Simulation summary

[r²SCAN] amorphous In-Ga-Zn oxide (In:Ga:Zn = 1:2:1), 36 Ga atoms, defect-free, quenched sample 4 (remark: such values missed their lab check; a learned potential made the glass): mean absolute ⁷¹Ga quadrupolar coupling constant C_Q over all sites = 16.0 MHz, magnitude of the ⁷¹Ga quadrupole coupling constant C_Q averaged over the 25 atoms with 4 O nearest neighbors = 16.1 MHz, magnitude of the ⁷¹Ga quadrupole coupling constant C_Q averaged over the 11 atoms with 5 O nearest neighbors = 15.9 MHz
[r²SCAN+rVV10] glassy Hf2Si2O5N2, reaction Hf-O + H2O → Hf-OH + H-O of one molecule with one Hf-O bond, at one 1.96 Å bond picked for a low product, with the attacked Hf bonded to 6 O, and the leaving O to 2 Hf at an angle of 147° to the bond, with the molecule beside it, before it reacts (remark: a learned potential made the glass; other bonds change too): net Bader charge of the hafnium atom under attack = 2.65 e, Bader effective charge of the departing O atom = -1.22 e, net atomic charge of the molecule's O from Bader analysis = -1.34 e, atoms-in-molecules (AIM) net charge of the transferred hydrogen = 0.66 e
[LAK on r²SCAN geometries] amorphous In-Ga-Zn oxide (In:Ga:Zn = 2:3:1), Ga atom (neighbours O at 1.87, 1.90, 1.93 and 1.97 Å; H at 1.69 Å; nearest metal Ga at 2.91 Å; 1.69 Å from the defect) at an O vacancy holding one H (charge +1; as H on metal; the missing O was bonded to 1 In and 2 Ga; nearest metals Ga at 2.0 Å, In at 2.0 Å, Ga at 2.4 Å, Ga at 3.5 Å and Zn at 3.5 Å) (remark: such values missed their lab check; a learned potential made the glass): NQCC C_Q for Ga-71 = 15.2 MHz, EFG tensor asymmetry = 0.39
[rev-vdW-DF2] Al(CH3)3 adsorbed on the bare Ta(110) surface, coverage 0.81 per nm², intact (remark: the same calculation in r2SCAN+rVV10 missed its lab check; at best metastable, as a reacted form is lower in r2SCAN+rVV10): adsorption energy with respect to half a free trimethylaluminum dimer = -1.29 eV
[r²SCAN+rVV10] ferroelectric Pca21-phase ZrO2 with uncompensated V_O (4.69% of O sites), stress-free, Zr32O61 cell, uniform polarization reversal with oxygen crossing the cation planes, through Pbcm: transition-state cell volume normalized per cation site = 32.47 Å^3, calculated band gap Eg (at the transition state) = 1.85 eV
[RPBE//rev-vdW-DF2] MoO2Br2* + Zn* → MoO2Br* + ZnBr* on Mo(110) (14.3 Zn/nm² precoverage), 1.12 nm² cell (remark: the barrier may be too low, as DFT didn't follow the whole path; DFT didn't follow the whole path): activation barrier with respect to the separately adsorbed reactants = 0.07 eV
[HSE06 on r²SCAN geometries] amorphous mixed oxide of indium, gallium and zinc in the atomic proportions 2:1:3, O atom (bonded to 1 In, 1 Ga and 2 Zn at 1.90 to 2.61 Å), defect-free, quenched sample 1 (remark: such values missed their lab check; a learned potential made the glass): C_Q(¹⁷O) = -1.81 MHz
[r²SCAN on r²SCAN+rVV10 geometries] bare CoSi2(111) slab whose topmost trilayer is Si–Co–Si, C atom (in C4H10Ga; bonded to 2 H, C and Ga; one of 2 alike) of reacted GaEt3 (split into C4H10Ga (on Co and Si) and C2H5 (on Si)), coverage 0.91 per nm² (remark: other products may be lower): C Bader charge (ground state) = -0.32 e, Q_Bader of C (final state, incl. core-hole charge) = -1.15 e, screening electrons gained by the adsorbate with the core hole (Bader count, which overstates charge transfer) = 0.54
[scalar-relativistic Hartree-Fock] cadmium–thallium neutral-atom pair in isolation, lowest electronic state found, classical scattering by the repulsive part of the potential, by centre-of-mass energy (remark: not checked against measurements): σm at 100 eV = 5.91 Å², σm at 300 eV = 3.88 Å², σm at 1000 eV = 2.22 Å², σm at 3000 eV = 1.24 Å²
[PBE0-D3(BJ)//ωB97X-D3(BJ)] gas-phase ion-pair formation e⁻ + Hnacnac → CH3NHC(CH2)CHC(CH3)NCH3⁺ (rearranged) + H⁻ + e⁻, parent molecule: N,N'-dimethyl-2,4-pentanediimine (enamine) (remark: not checked against measurements): thermochemical threshold Eth(0 K) = 9.70 eV
[HSE06 ΔSCF on r²SCAN geometries] amorphous mixed oxide of indium, gallium and zinc in the atomic proportions 1:1:4, Zn atom (with a share of the trapped electrons; neighbours O at 1.90, 2.03 and 2.14 Å; nearest metal In at 2.45 Å; 2.64 Å from the defect) at interstitial H (charge -1; as a hydroxyl; nearest metals Ga at 2.5 Å, Zn at 2.6 Å, Zn at 2.6 Å, In at 2.6 Å and Zn at 2.7 Å) (remark: not checked against measurements; a learned potential made the glass; it may ionize in a larger cell; metals trap two of the electrons, and in HSE06 such forms are almost never as stable as charge +1; without the cell's charged background, about 0.2 eV higher per unit of positive charge): Zn 2p core-level shift (CLS) from the mean Zn binding energy in the pristine film = -0.09 eV
[transition-state theory on HSE06-D3(BJ)//r²SCAN+rVV10] model native oxide of Cu: Cu2O(100), bridging OH coverage 5.6 per nm², reaction O-H* + Ru(tmm)(CO)3 → O-Ru(CO)3(tmm·H)* (Ru(tmm)(CO)3 = tricarbonyl(trimethylenemethane)ruthenium) at a full inhibitor layer of acetic acid (bound by AcOH + OH* → C2H3O2* + H2O; 5.6 per nm²), less one molecule per cell,, 1.43 nm² cell, gas at 10 Pa (remark: not checked against measurements; other bonds change too; with estimated vibrations): log10 of the rate constant from the adsorbed state in s⁻¹ at 250 °C = -7.4
[DD-r²SCAN] zinc-blende aluminium arsenide in F-43m, #216, Co_Al, in its lowest form at each charge (remark: not checked against measurements): P_min (q = 0), lowest principal value of the elastic dipole tensor Pij (P > 0 for expansion) = -5.3 eV, P2 (q = 0), elastic dipole tensor eigenvalue with P1 ≤ P2 ≤ P3 (positive for expansion) = 1.0 eV, highest principal component of the elastic dipole tensor, P_max (charge state 0, positive for expansion of the host) = 1.0 eV
[ωB97M-V//r²SCAN+rVV10] H-covered Ge(001)-2×1, reaction H* + H* → H2(g) (recombinative desorption; both atoms leave one Ge atom) with both atoms from the first of two neighbouring top atoms that aren't dimerised (GeH-H and GeH-H), 2.56 nm² cell (remark: not checked against measurements): energy of reaction to the separated products = 1.11 eV, reaction energy ΔE before by-product desorption, products adsorbed = 1.17 eV
[transition-state theory on rev-vdW-DF2//r²SCAN+rVV10] a-Si2N2O (NH2: 1.7 nm⁻², OH: 3.4 nm⁻², NH: 3.4 nm⁻²), reaction O-[C3H9Si]* + MoCl5 → O-MoCl4* + [C3H9Si]Cl at a full inhibitor layer of (dimethylamino)trimethylsilane (bound by SiMe3(NMe2) + H* → SiC3H9* + C2H7N; 2.5 per nm²), 1.18 nm² cell, gas at 10 Pa (remark: not checked against measurements; from a constrained structure, not a true saddle; its edge-sharing tetrahedra may be unusually reactive; one patch of a glass that a learned potential made; the slab has a lower form; with estimated vibrations): log10 of the site-normalised net rate (s⁻¹) at 250 °C, parallel reactions not considered = -17.9, log10 of the site-normalised net rate (s⁻¹) at 400 °C, parallel reactions not considered = -14.6, log10 of the site-normalised net rate (s⁻¹) at 550 °C, parallel reactions not considered = -12.5
[GGA-PBEsol] fcc iridium in Fm-3m, #225, Va_Ir-mediated Cu_Ir diffusion, path: the lowest for long-range travel (remark: a rival form or path lies close; this method missed its lab check): lowest principal value of the migration dipole tensor, P_saddle − ⟨P_ground⟩ with the ground state averaged over its orientations (positive when it dilates the lattice) = -2.2 eV, ΔP2 (ΔP1 ≤ ΔP2 ≤ ΔP3), principal values of the saddle-point elastic dipole minus the orientation-averaged ground-state dipole, positive = expansive = 2.6 eV, max. principal value of the migration dipole tensor, transition state minus orientational average of the ground state (> 0 for expansion) = 14.6 eV
[r²SCAN on r²SCAN+rVV10 geometries] fluorine-passivated Si(100)-2×1 surface with a single F on every dimer atom, Cl atom (bonded to Si of the surface; one of 2 alike) of reacted Cl2 (split into 2 × Cl (on Si)), coverage 0.85 per nm² (remark: other products may be lower): Cl Bader charge (ground state) = -0.70 e, Q_Bader of Cl (final state, incl. core-hole charge) = 0.03 e, screening electrons gained by the adsorbate with the core hole (Bader count, which overstates charge transfer) = 0.25, range of initial-state Cl 2p3/2 core-level shifts among like atoms (max − min) = 0.32 eV
[transition-state theory on PBE0-D3(BJ)//ωB97M-V] gas-phase reaction Sr(OiPr)2 → SrH(OiPr) + Me2CO (remark: not checked against measurements; the saddle lies below the separated products): lg(k∞/s⁻¹) at T = 200 °C = -3.9, lg(k∞/s⁻¹) at T = 300 °C = 0.2, lg(k∞/s⁻¹) at T = 400 °C = 3.1
[PBEsol on rescaled r²SCAN geometries] Rh (elemental rhodium) in Fm-3m, #225, free-standing (111) slab, 1.32 nm thick,, 6 atomic layers (remark: functionals differ widely on its moments): Fermi-level DOS per atom = 1.50 states/(eV atom)
[r²SCAN ΔSCF on r²SCAN+rVV10 geometries] clean anatase-TiO2(101) slab, surface O atom (bonded to 3 Ti, and to Hf of the adsorbate; 0.5 Å below the adsorbate-free surface's top heavy atom) beside the adsorbed product of the step Hf(NMe2)4 → Hf(NMe2)3* + NMe2*, coverage 0.86 per nm² (remark: its lab check passed, but had no case like this; the product may have lower forms): O 1s XPS peak position on a binding-energy scale zeroed at the adsorbate-free surface's vacuum level and calibrated with one measured line = 536.04 eV, XPS chemical shift of O 1s from the substrate component = 0.45 eV, O 1s CLS in the initial-state approximation, relative to the substrate peak = 0.25 eV, O 1s core-level shift from the substrate line (final-state part only) = 0.20 eV
[r²SCAN+rVV10//rev-vdW-DF2] reaction RuO(PhEt)* → Ru(PhEt)* + O* on Ru(0001), PhEt: ethylbenzene (remark: this method puts whole depositions too far uphill): surface reaction energy ΔE, each adsorbate in its own cell = -0.60 eV
[HSE06-D3(BJ)//r²SCAN+rVV10] β-Si3N4(0001) with 6.0 NH2 and 6.0 NH per nm², etch step (*N)2(*NH)SiBr + HF(g) + H2O(g) → (*N)2SiBrF···*NH2 + H2O(g) (HF adding across the Si-N back bond (to *NH), with H2O as the proton's relay), 1.50 nm² cell (remark: not checked against measurements): total adsorption energy of the two co-adsorbed reactants (negative for exothermic adsorption) = -1.12 eV
[optB88-vdW//rev-vdW-DF2] *NH3 + *O → *NH2 + *OH on Co(0001) (remark: not checked against measurements): surface reaction energy ΔE, each adsorbate in its own cell = 0.25 eV
[HISS] zinc-blende SiGe, Zn_i, an ordered alloy, net spin 0 μB at charge +2 and 1 μB at charge +1: generalised configuration coordinate offset ΔQ between the +2 and +1 charge states = 0.40 amu^½ Å, peak atomic displacement for the +2/+1 charge-state pair = 0.01 Å
[RPBE on rescaled rev-vdW-DF2 geometries] O substituting for one Pd atom in the first layer of the Pd(111) surface, O relaxes off the site (remark: the same calculation in rev-vdW-DF2 missed its lab check on pure metals; metastable, as the impurity lies lower away from the site): formation energy of substitutional O on the Pd site relative to H2O(g) − H2(g) and Pd(s) = 2.35 eV, segregation energy E_seg with respect to the same type of site at a depth of 4.5 Å (negative if this site is favoured) = -1.16 eV
[r²SCAN] Al at the Cu(111)/TiN(111) coincidence interface with N-terminated TiN, substituting for Cu 0.8 Å from the interface plane, one solute atom per 0.66 nm², matched at 4:3 surface cells, rotated by 30°, TiN strained by -2.4% and -2.4% (remark: not checked against measurements; an idealized interface, with no sites tried inside the TiN): segregation energy ΔE_seg from a bulk Cu substitutional site (negative if bound) = -0.50 eV
[r²SCAN on HSE06 geometries] 4H-carborundum, Fe_i, 4H polytype, charge 0, spin 1, about C3v symmetry, nucleus: C with 4 Si at 1.81 to 1.96 Å and 1 Fe at 2.05 Å, 2.05 Å from the atom with the most spin, mean of 3 alike (remark: in a test radical the isotropic part was over 25% off the all-electron value): ¹³C Fermi contact term a = -0.25 MHz, ¹³C anisotropic hyperfine parameter b (A∥ = a + 2b) = 1.81 MHz
[HSE06 on r²SCAN geometries] reduced-density amorphous InGaZnO4 (ρ = 5.53 g cm⁻³), H atom (neighbours Ga at 1.56 Å (which has 3 O), In at 2.31 Å (4 O); nearest O at 2.58 and 2.76 Å) at an O vacancy holding one H (charge -1; as H on metal; the missing O was bonded to 1 In and 2 Ga; nearest metals Ga at 1.6 Å, In at 2.3 Å, Ga at 2.6 Å, Zn at 3.5 Å and Ga at 3.5 Å) (remark: such values missed their lab check, which had only other elements; a learned potential made the glass; metals trap two of the electrons, and in HSE06 such forms are almost never as stable as charge +1; includes a lasting rearrangement of the glass): ²H QCC (C_Q) = 0.076 MHz, EFG tensor asymmetry = 0.13
[r²SCAN + Boltzmann transport] L12 Al3Lu(111) roughened by a half-monolayer strip of its own atoms between two straight steps, steps about 15.3 Å apart, 180 Å² surface cell (remark: this method missed its lab check on pure metals): fraction of drift momentum lost in surface scattering, 1 - p (0 if specular) = 0.670, ⟨Δρ·d⟩ per surface, average over current directions, thick film = 14.72 μΩ cm nm, excess resistivity–thickness product per surface in the thick-film limit, with current along the [10-1] step edges = 11.79 μΩ cm nm, thickness times the resistivity added by one surface of a thick film, for current crossing the steps along [1-21] = 17.62 μΩ cm nm
[CCSD(T)//ωB97X-D3(BJ)] the gas-phase ligand exchange WCl6 + AlH3 → WHCl5 + AlH2Cl (remark: not checked against measurements; part of the path wasn't followed, so the barrier may be higher; its basis overbinds saddles with such heavy atoms, so the barrier is probably too low): enthalpy of activation at 298 K measured from the separated reactants along the singlet path = 12.6 kJ mol⁻¹
[RPBE on r²SCAN geometries] Al_Ru in a-Ru50Ti50, mean over sites (remark: not checked against measurements; a learned potential made the glass; sites were chosen for an easy hop of the host's atom): binding energy to a neighboring Ru vacancy (positive = attractive) = -0.19 eV, Em into a neighbouring V_Ru = 0.38 eV
[LC-ωPBE-D3(BJ)/SMD//B3LYP-D4] Si–O bond-breaking reaction of Si(SiH3)3-OH (a cluster representing silicon) with H3PO4 in water, 3 further explicit waters, etchant at 1 mol/L, direct path with no adduct (remark: this method missed its lab check): ΔGRC relative to isolated reactants (T = 25 °C) = 18.8 kJ mol⁻¹, Gibbs energy of the transition state relative to the separated reactants (Si-O forms, Si-O breaks and H transfer, 25 °C) = 53.8 kJ/mol, Gibbs energy ΔG of the post-reactive complex relative to the reactants at infinite separation (25 °C) = 3.1 kJ mol⁻¹